Simulation summary

Task: estimate the r2SCAN result for Se substituting for P (next to 4 In) in In4AlP4Sb in I-4m2 (1 in 12).
Answer: a 4.231 angstrom, lattice parameter c 29.85 angstrom, average bond length at the dopant site (4 nearest neighbors) 2.733 angstrom and change in average atomic volume 1.786 %

Q: What does HSE06 give for aluminum on the magnesium site (site 1 of 3) in CaMg5As4 in P-3m1, No. 164 (1 in 35) (remark: doubtful: it includes the strain energy of another functional's geometry)?
A: The substitution energy E_sub is 1.98 eV.

Task: estimate the PBEsol result for a neutral Ru-on-Zn antisite in RuCu3Zn4 in P4/mmm (32-atom cell, from the pure elements).
Answer: defect formation enthalpy ΔHf 1.01 eV

Task: estimate the HSE06 result for Li3CeBi2 in C2/m, No. 12.
Answer: largest atomic spin magnetic moment 1.008 μB